{"formula": "Cd2AlGa3S8", "sg": "C2", "xc": "HSE06@PBE", "calculated bandgap [eV]": 3.34}
{"formula": "chromium nitride(11-20)", "sg": "P-6m2", "case": "7.9 Å film", "xc": "PBE", "remark": "doubtful", "calculated bandgap [eV]": 0.00}
{"formula": "hafnium silicate(10-10)", "sg": "P6_3mc", "case": "5.1 Å film", "experimental value": "bulk HfSiO4 (amorphous): band gap = 6.0 eV", "xc": "HSE06", "calculated bandgap [eV]": 6.07}
{"formula": "InBN2", "sg": "P-4m2", "xc": "HSE06@PBE", "calculated bandgap [eV]": 1.94}